Relaxed structures from a DFT study of an O vacancy near the interface of Al2SiO5 on GaN(0001)

They can include metastable forms and reference structures, such as a clean host or a free molecule. Learned potentials proposed many of the starting structures, and made any amorphous part.

A periodic cell (Al30Ga75H4N75O75Si15, charge -1, net moment 1 μB), relaxed in r2SCAN:
274
Lattice="11.4785 0 0 -0.4415 11.47 0 0.5053 -0.5656 23.5528" pbc="T T T"
N 3.589 0.928 0.018
N 10.272 7.851 0.035
N 0.995 10.14 0.026
N 0.47 1.668 0.05
N 2.696 3.969 0.078
N 8.074 5.557 0.067
N 7.238 8.61 0.053
N 9.383 10.877 0.068
Ga 8.459 0.73 0.499
Ga 5.386 1.499 0.493
Ga 7.572 3.737 0.55
Ga 3.641 7.541 0.539
Ga 10.689 3.01 0.644
Ga 4.507 4.52 0.579
Ga 1.415 5.3 0.624
Ga 9.877 6.009 0.6
Ga 6.697 6.826 0.632
Ga 0.579 8.335 0.64
Ga 5.845 9.843 0.568
Ga 2.82 10.558 0.587
Ga 2.245 2.196 0.685
Ga 8.942 9.089 0.725
Ga -0.329 11.385 0.713
N 8.473 0.691 2.476
N 5.397 1.45 2.47
N 7.598 3.744 2.512
N 4.511 4.502 2.546
N 3.617 7.564 2.527
N 5.847 9.884 2.527
N 2.759 10.62 2.546
N 2.294 2.195 2.607
N 10.691 2.984 2.586
N 1.427 5.299 2.572
N 9.827 6.042 2.557
N 6.723 6.812 2.581
N 0.561 8.334 2.573
N 8.95 9.102 2.636
N -0.343 11.381 2.628
Ga 6.716 0.192 3.169
Ga 3.646 0.927 3.194
Ga 0.53 1.704 3.249
Ga 8.912 2.47 3.174
Ga 5.833 3.231 3.163
Ga 2.751 4 3.194
Ga 11.143 4.771 3.213
Ga 8.049 5.528 3.183
Ga 4.946 6.291 3.175
Ga 1.883 7.065 3.229
Ga 10.277 7.816 3.23
Ga 7.157 8.597 3.208
Ga 4.08 9.343 3.179
Ga 1.005 10.115 3.232
Ga 9.353 10.902 3.227
N 6.722 0.183 5.13
N 8.926 2.465 5.13
N 5.835 3.232 5.122
N 8.051 5.526 5.14
N 4.948 6.292 5.132
N 4.074 9.351 5.142
N 3.633 0.931 5.153
N 0.54 1.696 5.194
N 2.745 3.991 5.152
N 11.146 4.761 5.159
N 1.871 7.064 5.175
N 10.272 7.829 5.176
N 7.16 8.595 5.159
N 0.991 10.12 5.181
N 9.368 10.892 5.171
Ga 11.577 -0.089 5.832
Ga 8.484 0.691 5.795
Ga 5.394 1.455 5.78
Ga 2.313 2.21 5.812
Ga 10.689 2.978 5.79
Ga 7.6 3.738 5.767
Ga 4.512 4.511 5.773
Ga 1.434 5.274 5.797
Ga 9.82 6.039 5.781
Ga 6.711 6.801 5.77
Ga 3.644 7.569 5.798
Ga 0.558 8.343 5.831
Ga 8.929 9.1 5.797
Ga 5.832 9.868 5.791
Ga 2.757 10.62 5.821
N 8.496 0.688 7.747
N 5.382 1.461 7.731
N 10.697 2.977 7.743
N 7.601 3.734 7.724
N 4.503 4.513 7.728
N 1.436 5.277 7.747
N 9.832 6.041 7.727
N 6.704 6.798 7.722
N 3.644 7.564 7.747
N 5.827 9.869 7.748
N 11.569 -0.097 7.8
N 2.306 2.204 7.784
N 0.567 8.358 7.787
N 8.933 9.095 7.752
N 2.748 10.614 7.789
Ga 6.716 0.196 8.35
Ga 8.051 5.534 8.311
Ga 3.64 0.921 8.414
Ga 0.524 1.695 8.399
Ga 8.935 2.473 8.378
Ga 5.822 3.248 8.363
Ga 2.753 4.004 8.394
Ga 11.153 4.76 8.362
Ga 4.944 6.282 8.403
Ga 1.89 7.06 8.398
Ga 10.274 7.827 8.373
Ga 7.158 8.58 8.363
Ga 4.07 9.329 8.431
Ga 9.35 10.869 8.428
Ga 0.992 10.137 8.481
N 8.073 5.545 10.242
N 6.71 0.223 10.279
N 8.946 2.487 10.345
N 5.814 3.264 10.314
N 11.168 4.754 10.318
N 1.897 7.056 10.337
N 10.303 7.815 10.317
N 7.152 8.564 10.304
N 3.638 0.911 10.391
N 0.502 1.689 10.369
N 2.742 4.003 10.368
N 4.937 6.259 10.367
N 4.074 9.297 10.389
N 9.311 10.86 10.409
N 0.983 10.167 10.508
Ga 5.401 1.467 10.937
Ga 2.287 2.202 10.891
Ga 7.596 3.792 10.854
Ga 9.83 6.039 10.856
Ga 6.717 6.778 10.89
Ga 5.849 9.876 10.895
Ga 8.44 0.71 10.97
Ga 10.698 3.003 10.98
Ga 4.5 4.506 11.045
Ga 1.436 5.299 10.963
Ga 0.579 8.322 10.959
Ga 8.91 9.025 11.017
Ga 11.486 -0.068 11.059
Ga 3.642 7.524 11.122
Ga 2.82 10.588 11.129
H 9.024 8.737 12.514
O 6.08 10.285 12.612
O 7.569 3.829 12.707
O 9.793 5.683 12.709
O 6.84 6.412 12.682
O 5.452 1.812 12.803
O 2.232 2.092 12.758
O 0.929 8.172 12.784
O 11.08 0.366 12.923
O 8.341 1.068 12.852
O 11.099 3.157 12.894
O 4.161 4.165 12.922
O 1.194 5.457 12.87
O 3.568 7.094 12.909
O 3.331 10.426 12.9
Al 7.107 2.257 13.412
Al 0.612 1.775 13.519
Al 11.145 4.835 13.482
Al 8.19 5.429 13.507
Al 3.864 2.24 13.608
Al 2.148 6.67 13.798
Al 9.502 0.174 13.904
Si 6.447 10.067 14.126
O 8.137 10.087 14.13
Si 0.542 8.83 14.211
Al 6.345 7.047 14.282
O 1.328 10.219 14.437
Si 2.877 10.795 14.386
Si 4.275 4.768 14.451
O 8.118 7.029 14.631
O 10.491 8.883 14.555
O 3.463 0.894 14.653
O 5.93 8.646 14.674
O 8.771 4.474 14.873
O 5.558 5.602 14.856
Al 8.829 8.614 14.93
O 6.425 -0.26 15.134
O 7.092 2.422 15.081
O 4.077 3.257 15.143
O 2.95 5.522 15.108
O 1.167 7.558 15.11
O 0.792 1.723 15.193
O 11.22 5.246 15.259
O 9.74 0.75 15.481
O 3.539 10.272 15.854
Si 9.792 4.742 16.015
Al 0.111 6.756 16.444
Al 1.043 0.802 16.569
Si 6.654 2.459 16.575
O 8.628 9.063 16.563
Al 5.608 -0.361 16.654
O 5.286 1.541 16.843
Al 3.598 2.407 16.753
O 10.125 3.379 16.859
O 9.718 6.118 16.926
O 0.74 10.555 16.881
Al 9.46 1.289 17.046
O 1.784 3.509 16.96
Al 2.785 5.047 16.963
O 6.596 3.917 17.219
O 2.669 0.971 17.3
O 1.479 6.182 17.427
Al 2.65 10.64 17.401
O 7.747 1.616 17.517
O 11.167 8.115 17.473
Al 0.245 3.226 17.696
O 3.911 6.635 17.695
O 6.51 10.151 17.724
O 4 3.895 17.761
O 6.748 6.865 17.773
O 11.327 1.388 17.888
Si 0.385 9.418 17.999
Si 8.118 9.599 17.973
O 9.364 -0.238 18.223
Al 8.469 6.727 18.172
O 2.024 9.065 18.215
O 4.197 10.829 18.226
Si 5.33 6.925 18.538
Al 2.421 7.332 18.455
Al 5.554 4.086 18.599
O 11.333 4.091 19.159
O 8.849 5.316 19.236
Al 5.448 10.09 19.208
O 11.221 10.194 19.225
Al 10.744 0.163 19.253
O 4.963 8.325 19.291
Al 7.541 1.73 19.375
O 9.164 2.544 19.41
O 5.403 5.599 19.54
O 6.202 2.821 19.632
Si 9.769 4.08 19.64
O 7.086 0.086 19.954
O 2.065 6.958 20.056
O 10.682 0.908 20.905
O 5.346 10.039 21.078
O 9.379 7.364 21.239
O 1.748 -0.37 21.286
O 7.672 1.978 21.329
O 1.419 2.57 21.292
O 10.109 3.806 21.273
O 2.321 4.735 21.302
O 6.365 7.502 21.337
O 2.931 9.042 21.349
O 8.035 9.858 21.33
O 4.611 2.639 21.401
O 0.218 6.009 21.427
O 0.243 8.643 21.433
Al 9.437 2.139 21.546
Si 6.246 2.941 21.509
O 6.716 4.482 21.486
Al 5.688 5.878 21.513
Si 2.45 6.359 21.493
O 4.073 6.681 21.484
Al 4.615 8.448 21.516
Si 6.752 10.813 21.472
Al 0.452 4.238 21.551
Al 7.923 8.152 21.729
Al 0.836 0.994 21.751
Al 3.046 3.212 21.787
Si 10.86 7.321 21.828
Si 1.523 9.593 21.806
H 4.044 0.362 22.55
H 8.534 4.998 22.6
H 9.894 10.234 22.601
N 7.18 -0.334 23.244
N 2.314 6.529 23.348
N 9.468 1.937 23.431
N 6.315 2.697 23.405
N 11.693 4.173 23.495
N 5.478 5.72 23.52
N 4.633 8.74 23.482

A periodic cell (Al30Ga75H4N75O75Si15), relaxed in r2SCAN:
274
Lattice="11.4785 0 0 -0.4415 11.47 0 0.5053 -0.5656 23.5528" pbc="T T T"
N 3.592 0.913 0.026
N 10.274 7.829 0.042
N 7.237 8.582 0.042
N 0.994 10.12 0.031
N 0.489 1.643 0.062
N 2.711 3.947 0.104
N 8.086 5.53 0.071
N 9.388 10.857 0.087
Ga 8.456 0.696 0.513
Ga 5.39 1.476 0.502
Ga 3.647 7.534 0.546
Ga 7.588 3.712 0.553
Ga 4.522 4.499 0.592
Ga 1.431 5.282 0.65
Ga 9.882 5.994 0.61
Ga 6.712 6.81 0.636
Ga 0.574 8.321 0.647
Ga 5.853 9.823 0.559
Ga 2.82 10.54 0.584
Ga 2.253 2.175 0.701
Ga 10.704 2.976 0.665
Ga 8.937 9.066 0.715
Ga -0.327 11.363 0.72
N 8.472 0.681 2.491
N 5.399 1.443 2.483
N 7.603 3.735 2.519
N 3.621 7.56 2.537
N 5.85 9.877 2.528
N 2.299 2.187 2.623
N 10.699 2.971 2.606
N 4.518 4.494 2.559
N 1.435 5.291 2.593
N 9.831 6.034 2.568
N 6.729 6.804 2.588
N 0.563 8.329 2.582
N 8.95 9.095 2.634
N 2.761 10.614 2.55
N -0.34 11.374 2.637
Ga 6.716 0.183 3.174
Ga 3.65 0.919 3.201
Ga 8.915 2.462 3.178
Ga 5.839 3.224 3.17
Ga 2.759 3.992 3.202
Ga 11.147 4.764 3.219
Ga 8.052 5.521 3.185
Ga 4.95 6.286 3.176
Ga 1.888 7.064 3.233
Ga 10.277 7.814 3.229
Ga 7.159 8.593 3.203
Ga 4.084 9.34 3.179
Ga 1.009 10.111 3.234
Ga 9.354 10.893 3.224
Ga 0.536 1.694 3.259
N 6.721 0.191 5.135
N 8.926 2.471 5.133
N 5.836 3.238 5.129
N 8.05 5.532 5.141
N 4.946 6.299 5.135
N 4.074 9.36 5.145
N 3.635 0.939 5.16
N 0.543 1.703 5.203
N 2.748 3.996 5.158
N 11.146 4.767 5.163
N 1.872 7.072 5.177
N 10.272 7.839 5.175
N 7.157 8.605 5.154
N 0.993 10.13 5.182
N 9.367 10.903 5.168
Ga 11.577 -0.083 5.83
Ga 8.482 0.7 5.796
Ga 5.396 1.463 5.785
Ga 2.316 2.219 5.817
Ga 10.688 2.984 5.789
Ga 7.601 3.744 5.768
Ga 4.513 4.519 5.777
Ga 1.437 5.282 5.792
Ga 9.82 6.048 5.775
Ga 6.71 6.811 5.761
Ga 3.644 7.579 5.8
Ga 0.56 8.352 5.825
Ga 8.926 9.113 5.785
Ga 5.831 9.878 5.793
Ga 2.758 10.628 5.823
N 8.489 0.711 7.746
N 5.384 1.48 7.734
N 10.692 2.992 7.739
N 7.599 3.75 7.721
N 4.5 4.53 7.731
N 1.438 5.297 7.737
N 9.83 6.064 7.716
N 6.702 6.821 7.708
N 3.639 7.585 7.749
N 8.928 9.126 7.732
N 5.825 9.891 7.749
N 11.568 -0.078 7.793
N 2.308 2.226 7.787
N 0.572 8.38 7.776
N 2.749 10.638 7.789
Ga 11.155 4.78 8.343
Ga 8.045 5.555 8.294
Ga 10.27 7.863 8.344
Ga 6.715 0.217 8.363
Ga 3.643 0.945 8.417
Ga 0.525 1.714 8.392
Ga 8.931 2.493 8.383
Ga 5.82 3.268 8.364
Ga 2.746 4.03 8.402
Ga 4.946 6.304 8.393
Ga 1.881 7.076 8.399
Ga 7.161 8.602 8.352
Ga 4.069 9.351 8.43
Ga 9.345 10.897 8.421
Ga 0.992 10.161 8.474
N 8.061 5.579 10.217
N 6.705 0.253 10.298
N 5.809 3.296 10.313
N 11.162 4.786 10.285
N 1.875 7.08 10.337
N 10.293 7.878 10.273
N 7.158 8.598 10.284
N 3.644 0.95 10.388
N 0.507 1.718 10.353
N 8.939 2.521 10.351
N 2.725 4.044 10.376
N 4.94 6.293 10.352
N 4.067 9.332 10.388
N 9.301 10.912 10.389
N 0.983 10.206 10.492
Ga 9.832 6.096 10.774
Ga 2.286 2.235 10.889
Ga 7.591 3.833 10.852
Ga 6.719 6.82 10.877
Ga 0.56 8.362 10.943
Ga 5.85 9.898 10.896
Ga 11.478 -0.034 11.044
Ga 8.434 0.748 10.994
Ga 5.405 1.504 10.956
Ga 10.705 3.039 10.961
Ga 4.492 4.544 11.031
Ga 1.401 5.329 11.003
Ga 8.908 9.076 11.014
Ga 3.631 7.551 11.09
Ga 2.817 10.631 11.125
H 9.087 8.896 12.518
O 9.812 5.854 12.602
O 6.172 10.204 12.61
O 7.55 3.906 12.706
O 6.875 6.504 12.674
O 5.476 1.872 12.823
O 2.253 2.098 12.753
O 11.154 3.196 12.832
O 0.887 8.253 12.762
O 11.067 0.391 12.9
O 8.328 1.107 12.89
O 4.162 4.216 12.903
O 1.105 5.501 12.911
O 3.555 7.106 12.865
O 3.357 10.551 12.894
Al 8.258 5.515 13.435
Al 0.611 1.802 13.498
Al 7.121 2.332 13.461
Al 10.992 4.863 13.512
Al 3.878 2.301 13.601
Al 2.149 6.692 13.764
Al 9.502 0.17 13.913
Si 0.547 8.917 14.195
Si 6.463 10.093 14.156
O 8.153 10.085 14.229
Al 6.391 7.097 14.295
Si 4.29 4.829 14.429
O 1.309 10.335 14.377
Si 2.875 10.883 14.384
O 9.312 4.376 14.452
O 10.515 8.872 14.644
O 3.495 0.983 14.701
O 8.162 7.017 14.654
O 5.958 8.679 14.749
O 5.588 5.641 14.843
O 6.35 -0.155 15.033
O 7.108 2.742 15.124
O 4.104 3.326 15.128
O 2.969 5.576 15.095
O 1.318 7.69 15.069
Al 8.849 8.625 15.123
O 0.803 1.703 15.171
O 11.265 5.417 15.406
O 9.741 0.767 15.474
O 3.508 10.309 15.835
Si 9.866 4.631 15.924
Al 0.385 6.839 16.354
Al 1.016 0.718 16.519
Al 5.553 -0.279 16.601
Si 6.661 2.576 16.615
Al 3.525 2.39 16.668
O 10.207 3.242 16.713
O 8.61 9.116 16.736
O 5.303 1.658 16.841
O 9.095 5.662 16.812
O 0.71 10.477 16.841
O 1.83 3.515 16.864
Al 9.491 1.336 17.038
Al 2.834 5.055 16.963
O 2.641 0.933 17.256
O 6.624 4.064 17.394
O 11.13 8.016 17.381
Al 2.621 10.601 17.419
O 7.778 1.774 17.503
O 1.542 6.178 17.459
Al 0.306 3.162 17.609
O 6.421 10.384 17.56
O 3.896 6.566 17.72
O 3.982 3.833 17.768
O 6.657 6.789 17.818
O 11.401 1.353 17.871
Al 7.784 5.476 17.888
Si 0.3 9.345 17.954
Si 7.955 9.735 18.071
O 9.308 -0.09 18.226
O 1.956 9.019 18.217
O 4.156 10.824 18.233
Al 2.447 7.329 18.514
Si 5.27 6.879 18.595
Al 5.4 3.978 18.758
O 11.31 4.059 19.024
Al 5.505 10.063 19.138
Al 10.717 0.169 19.245
O 11.111 10.133 19.158
O 8.643 4.881 19.294
O 4.872 8.3 19.279
Al 7.612 1.672 19.382
O 9.308 2.315 19.422
O 6.246 2.751 19.646
Si 9.821 3.882 19.632
O 5.338 5.538 19.604
O 7.098 0.089 19.998
O 2.062 6.918 20.094
O 10.727 0.817 20.96
O 5.368 9.999 21.054
O 9.374 7.302 21.245
O 1.77 -0.411 21.27
O 7.733 2.008 21.343
O 1.451 2.542 21.319
O 10.209 3.685 21.253
O 2.329 4.714 21.349
O 6.353 7.477 21.329
O 4.637 2.686 21.385
O 0.238 8.608 21.437
O 2.928 8.995 21.371
O 8.073 9.852 21.424
Si 6.291 2.924 21.531
O 6.72 4.472 21.51
O 0.214 5.963 21.457
Si 2.456 6.339 21.533
O 4.074 6.662 21.527
Al 4.62 8.432 21.503
Si 6.761 10.767 21.476
Al 9.493 2.045 21.585
Al 0.482 4.204 21.624
Al 5.686 5.858 21.565
Al 7.926 8.127 21.688
Al 0.874 0.953 21.757
Al 3.065 3.195 21.815
Si 10.853 7.283 21.827
Si 1.52 9.557 21.805
H 4.048 0.342 22.558
H 8.539 4.979 22.604
H 9.885 10.225 22.62
N 7.174 -0.353 23.26
N 6.327 2.671 23.417
N 2.316 6.508 23.383
N 9.484 1.902 23.468
N 11.704 4.147 23.541
N 4.636 8.728 23.487
N 5.485 5.703 23.55

A periodic cell (Al30Ga75H4N75O75Si15), relaxed in r2SCAN:
274
Lattice="11.4785 0 0 -0.4415 11.47 0 0.5053 -0.5656 23.5528" pbc="T T T"
N 3.607 0.887 0.03
N 0.483 1.639 0.021
N 10.278 7.833 0.02
N 7.253 8.654 -0.002
N 1.018 10.122 0.032
N 2.719 3.926 0.058
N 8.087 5.548 0.066
N 9.4 10.868 0.118
Ga 8.456 0.709 0.542
Ga 5.409 1.43 0.531
Ga 7.57 3.723 0.541
Ga 10.693 2.98 0.622
Ga 4.532 4.469 0.558
Ga 1.434 5.254 0.625
Ga 9.9 5.99 0.583
Ga 6.743 6.851 0.611
Ga 3.683 7.501 0.556
Ga 0.584 8.316 0.623
Ga 5.856 9.85 0.576
Ga 2.839 10.515 0.595
Ga 2.25 2.156 0.672
Ga 8.958 9.075 0.712
Ga -0.303 11.373 0.72
N 8.482 0.679 2.512
N 5.407 1.434 2.498
N 7.598 3.738 2.508
N 4.528 4.483 2.53
N 3.637 7.542 2.534
N 5.859 9.872 2.543
N 2.306 2.179 2.601
N 10.703 2.968 2.578
N 1.448 5.28 2.571
N 9.842 6.032 2.551
N 6.743 6.818 2.564
N 0.576 8.32 2.563
N 8.961 9.092 2.63
N 2.776 10.602 2.557
N -0.324 11.371 2.637
Ga 6.727 0.176 3.19
Ga 3.652 0.912 3.202
Ga 0.542 1.697 3.247
Ga 8.923 2.467 3.168
Ga 5.844 3.219 3.17
Ga 2.768 3.982 3.185
Ga 11.155 4.756 3.197
Ga 8.061 5.524 3.166
Ga 4.969 6.274 3.162
Ga 1.896 7.051 3.219
Ga 10.289 7.808 3.218
Ga 7.172 8.596 3.21
Ga 4.098 9.328 3.184
Ga 1.02 10.102 3.229
Ga 9.37 10.892 3.225
N 6.73 0.187 5.146
N 8.935 2.472 5.126
N 5.843 3.233 5.126
N 2.758 3.99 5.143
N 11.157 4.763 5.147
N 8.057 5.531 5.127
N 4.959 6.292 5.122
N 4.085 9.353 5.147
N 3.642 0.935 5.161
N 0.553 1.702 5.194
N 1.882 7.067 5.164
N 10.282 7.838 5.165
N 7.168 8.603 5.158
N 1.003 10.125 5.178
N 9.378 10.9 5.168
Ga 11.587 -0.084 5.826
Ga 8.494 0.7 5.795
Ga 5.403 1.459 5.79
Ga 2.324 2.216 5.816
Ga 10.697 2.983 5.782
Ga 7.609 3.742 5.761
Ga 4.52 4.514 5.77
Ga 1.447 5.277 5.781
Ga 9.831 6.045 5.759
Ga 6.719 6.809 5.758
Ga 3.653 7.572 5.794
Ga 0.571 8.347 5.818
Ga 8.937 9.111 5.787
Ga 5.84 9.874 5.8
Ga 2.768 10.623 5.822
N 8.502 0.709 7.745
N 5.394 1.476 7.739
N 10.702 2.991 7.734
N 7.607 3.745 7.715
N 4.506 4.527 7.722
N 1.45 5.295 7.727
N 9.839 6.062 7.701
N 6.707 6.822 7.707
N 3.646 7.584 7.744
N 8.933 9.126 7.736
N 11.575 -0.077 7.789
N 2.319 2.224 7.789
N 0.581 8.378 7.769
N 5.834 9.892 7.755
N 2.759 10.633 7.787
Ga 11.167 4.779 8.332
Ga 8.054 5.552 8.277
Ga 10.278 7.861 8.332
Ga 6.732 0.217 8.371
Ga 3.653 0.937 8.421
Ga 0.533 1.713 8.393
Ga 8.943 2.488 8.383
Ga 5.825 3.268 8.363
Ga 2.756 4.031 8.405
Ga 4.947 6.299 8.388
Ga 1.889 7.074 8.396
Ga 7.165 8.604 8.36
Ga 4.079 9.348 8.436
Ga 9.355 10.898 8.429
Ga 0.999 10.162 8.469
N 8.069 5.576 10.196
N 6.731 0.258 10.305
N 5.811 3.299 10.312
N 11.177 4.79 10.271
N 4.933 6.288 10.342
N 1.88 7.084 10.337
N 10.297 7.878 10.259
N 7.157 8.602 10.302
N 3.658 0.936 10.394
N 0.516 1.72 10.356
N 8.952 2.513 10.353
N 2.735 4.048 10.382
N 4.082 9.331 10.396
N 9.312 10.908 10.405
N 0.986 10.212 10.477
Ga 7.601 3.828 10.829
Ga 9.84 6.093 10.752
Ga 6.716 6.808 10.85
Ga 2.304 2.233 10.881
Ga 0.562 8.369 10.929
Ga 5.859 9.91 10.925
Ga 8.454 0.747 11.033
Ga 5.419 1.502 10.953
Ga 10.715 3.049 10.958
Ga 1.407 5.334 11.011
Ga 8.919 9.068 11.01
Ga 11.488 -0.03 11.056
Ga 4.5 4.545 11.055
Ga 3.635 7.55 11.094
Ga 2.816 10.615 11.137
H 9.08 8.847 12.512
O 9.805 5.847 12.572
O 6.806 6.413 12.631
O 6.115 10.336 12.638
O 2.282 2.097 12.736
O 7.584 3.885 12.679
O 0.869 8.313 12.743
O 5.493 1.87 12.815
O 11.164 3.225 12.819
O 11.08 0.408 12.919
O 4.167 4.204 12.943
O 1.107 5.525 12.922
O 3.565 7.086 12.869
O 3.266 10.402 12.92
O 8.371 1.117 12.954
Al 7.13 2.339 13.449
Al 8.251 5.489 13.395
Al 0.638 1.836 13.472
Al 10.982 4.89 13.522
Al 3.891 2.281 13.613
Al 2.178 6.676 13.795
Al 9.547 0.176 13.994
Al 6.348 7.054 14.23
Si 0.538 8.934 14.185
Si 6.458 10.097 14.163
O 8.152 10.09 14.205
Si 2.835 10.84 14.4
O 9.312 4.41 14.463
Si 4.277 4.8 14.48
O 8.131 6.997 14.539
O 1.245 10.364 14.469
O 3.572 0.916 14.647
O 10.507 8.846 14.637
O 5.944 8.65 14.655
O 5.575 5.625 14.88
Al 8.83 8.572 14.998
O 0.881 1.778 15.124
O 7.026 2.788 15.093
O 2.97 5.578 15.149
O 1.359 7.733 15.051
O 6.378 -0.229 15.161
O 4.066 3.296 15.168
O 11.211 5.573 15.365
O 9.869 0.603 15.62
Si 9.829 4.787 15.934
O 3.429 10.27 15.884
Al 0.395 6.922 16.328
Al 0.936 0.835 16.527
Si 6.693 2.564 16.603
O 8.432 8.931 16.624
Al 5.02 11.065 16.644
Al 3.536 2.43 16.749
O 8.961 5.813 16.749
O 10.222 3.507 16.803
O 5.341 1.646 16.913
O 1.815 3.595 17.006
O 0.593 10.59 17.021
Al 2.817 5.093 17.055
O 2.617 0.977 17.208
Al 9.641 1.182 17.214
O 11.062 8.072 17.307
O 7.887 1.778 17.384
Al 2.476 10.646 17.448
O 6.67 4.037 17.453
O 1.5 6.246 17.487
O 6.201 9.963 17.613
Al 0.25 3.268 17.718
O 11.354 1.527 17.758
O 4.031 3.852 17.826
Al 7.755 5.515 17.91
O 3.837 6.588 17.857
O 6.604 6.86 17.893
Si 7.663 9.175 17.98
Si 0.149 9.37 18.026
O 1.816 9.054 18.318
O 4.024 10.829 18.267
Al 2.351 7.373 18.597
O 9.135 0.2 18.665
Si 5.22 6.867 18.712
Al 5.467 3.878 18.823
Al 7.704 1.42 19.169
O 11.264 4.035 19.248
Al 5.296 10.089 19.247
O 8.666 5.057 19.331
O 10.773 9.887 19.256
O 4.832 8.283 19.441
O 5.402 5.48 19.641
O 9.062 2.47 19.714
O 6.365 2.618 19.686
O 6.797 0.014 19.775
Si 9.723 3.966 19.786
Al 9.486 10.795 19.942
O 2.051 6.936 20.194
O 10.562 0.633 21.125
O 1.742 -0.427 21.234
O 9.399 7.605 21.198
O 5.471 10.008 21.192
O 8.158 10.146 21.175
O 1.371 2.521 21.28
O 4.571 2.675 21.275
O 2.286 4.709 21.334
O 6.43 7.451 21.313
Si 7.177 -0.382 21.437
O 10.097 3.692 21.404
O 11.475 5.924 21.371
O 0.327 8.584 21.446
O 3.008 9.06 21.382
O 7.598 1.404 21.465
Si 6.228 2.783 21.473
Al 0.405 4.207 21.543
O 6.764 4.316 21.495
O 4.155 6.624 21.526
Al 4.678 8.427 21.544
Al 9.403 1.984 21.559
Al 5.79 5.795 21.564
Si 2.556 6.307 21.566
Al 0.785 0.916 21.693
Al 7.91 8.295 21.66
Al 2.993 3.161 21.773
Si 10.847 7.317 21.798
Si 1.573 9.567 21.806
H 4.066 0.302 22.562
H 8.569 4.964 22.599
H 9.936 10.275 22.655
N 7.204 -0.41 23.313
N 6.309 2.611 23.369
N 2.341 6.492 23.367
N 9.441 1.915 23.47
N 11.716 4.152 23.511
N 5.533 5.675 23.528
N 4.654 8.69 23.516
